DFT results

LAK on r²SCAN geometries predicts that an O atom (bonded to 3 In and 1 Ga; 2.85 Å from the defect) at interstitial H (charge -1; as a hydroxyl; nearest metals Ga at 2.6 Å, Zn at 2.6 Å, Zn at 2.8 Å, In at 2.9 Å and In at 3.1 Å) in am-InGaZnO$_{4}$ (remark: such values missed their lab check; a learned potential made the glass; metals trap two of the electrons, and in HSE06 such forms are almost never as stable as charge +1) has a C_Q(¹⁷O) of 2.65 MHz.